Simulation summary

[r2SCAN+rVV10] Li6AuTl (R-3m): bulk modulus K = 31 GPa
[r2SCAN meta-GGA] CsSnSe3 (P-1): bulk modulus K = 15 GPa
[r2SCAN+rVV10] TlAsTe2 (R3m): bulk modulus K = 38 GPa
[r2SCAN+rVV10] Mg3ZnTe4 (Pmm2): bulk modulus K = 41 GPa
[r2SCAN meta-GGA] YScO2 (R-3m): bulk modulus K = 123 GPa
[r2SCAN meta-GGA] Co3Pd (P63/mmc): bulk modulus K = 204 GPa
[r2SCAN meta-GGA] Pt4Cu3Al (I4/mmm): bulk modulus K = 214 GPa
[r2SCAN meta-GGA] CaV4O9 (P4/n): bulk modulus K = 66 GPa
[r2SCAN+U] Ba2YFeO5 (P21/c): bulk modulus K = 79 GPa
[r2SCAN meta-GGA] MgZr2N3 (C2/m): bulk modulus K = 220 GPa
[r2SCAN meta-GGA] Hg2Cd2ZnTe5 (I-4m2): bulk modulus K = 42 GPa
[r2SCAN meta-GGA] IrGe (Pnma): bulk modulus K = 185 GPa
[r2SCAN meta-GGA] Sr2Pt3O8 (C2/m): bulk modulus K = 125 GPa
[r2SCAN+rVV10] Pb2CdTeO6 (C2/c): bulk modulus K = 120 GPa
[r2SCAN+rVV10] Sr2SiTe2S2 (P21/m): bulk modulus K = 37 GPa
[r2SCAN+U] BaTa2V2O11 (R-3m): bulk modulus K = 95 GPa
[r2SCAN+rVV10] NaCl-type LuBi: bulk modulus K = 63 GPa
[r2SCAN+rVV10] Hg2CdSe3 (Cc): bulk modulus K = 53 GPa
[r2SCAN+rVV10] NaTbCdTe3 (Cmcm): bulk modulus K = 26 GPa
[r2SCAN+rVV10] CdAs4 (P21/c): bulk modulus K = 55 GPa
[r2SCAN meta-GGA] Mn2Ni (Immm): bulk modulus K = 113 GPa
[r2SCAN meta-GGA] GdIr2Ga2 (P4/nmm): bulk modulus K = 154 GPa
[DFT-LDA] Li2ZrN2 (P-3m1): bulk modulus K = 153 GPa
[r2SCAN meta-GGA] CsCl-type PdAl: bulk modulus K = 172 GPa
[r2SCAN meta-GGA] PdSe (P42/m): bulk modulus K = 103 GPa
[r2SCAN meta-GGA] Zr2Ge3 (Immm): bulk modulus K = 118 GPa
[r2SCAN+rVV10] Sr2As2S5 (Pca21): bulk modulus K = 35 GPa
[r2SCAN+rVV10] Nb4AlC2 (Cmcm): bulk modulus K = 219 GPa
[DFT (PBEsol)] Ta2AlC MAX phase (P63/mmc): bulk modulus K = 205 GPa [lab value: bulk modulus 251 GPa (MAX phase)]
[r2SCAN meta-GGA] Hf2NbTl (Cmcm): bulk modulus K = 121 GPa
[r2SCAN meta-GGA] Ca2CdSbP (Cmc21): bulk modulus K = 47 GPa
[r2SCAN meta-GGA] NdCu3S3 (P-31m): bulk modulus K = 84 GPa